{"compound": "a-InGaZnO4 (low density, 4.75 g/cc)", "system": "In atom (bonded to 5 O; 3.89 Å from the defect) at an O vacancy holding one H (charge -1; as H on metal; the missing O was bonded to 1 In and 3 Zn; nearest metals Zn at 1.7 Å, In at 2.0 Å, Zn at 2.3 Å, Zn at 3.1 Å and Zn at 3.2 Å)", "method": "r2SCAN meta-GGA", "remark": "such values missed their lab check, which had only other elements; a learned potential made the glass; it may ionize in a larger cell; metals trap two of the electrons, and in HSE06 such forms are almost never as stable as charge +1", "¹¹⁵In C_Q [MHz]": -106, "η_Q": 0.63}